First-principles data

When a free-standing (100) slab of polar orthorhombic (Pca21) Hf0.5Zr0.5O2 with 6 cation layers (polar axis c, Hf and Zr in alternate planes, 1×2 cell, bare, doped with 1 Si for Hf per 51 Å² cell, dopants in the outermost cation layer at the face with the lower vacuum level before doping) is calculated with PBEsol on r2SCAN+rVV10 geometries (remark: the same calculation in r2SCAN+rVV10 missed its lab check; the doped film is only metastable; includes the doped film's leaving its phase with the dopants in the middle), the energy change on moving Si from the middle of the film to this site (negative if favorable) is -0.217 eV per Si.